Calculated properties

At the GGA-PBE level, CdCrF4 (I4/mcm, #140) (+1.5% shear strain between [110] and [001]) shows a largest atomic spin magnetic moment of 3.650 μB, a strain energy of 0.286 meV/atom and a shear stress τ of 0.454 GPa.
According to GGA-PBE, Hf3Cr2Ga3 (P63/mcm, #193) has a largest atomic spin magnetic moment of 1.570 μB.